formula, case, theory, QE at 405 nm [%], saturation photocurrent density [A/cm²]
kesterite-type CuZn₂InS₄, "wavelength: 405, thickness: 500, diameter: 20, bias: 1.2, gap: HSE06, bands: semilocal", "a photodiode's simulation (drift-diffusion, with HSE06's gap and AMSET on r²SCAN's bands)", 96, 5288.1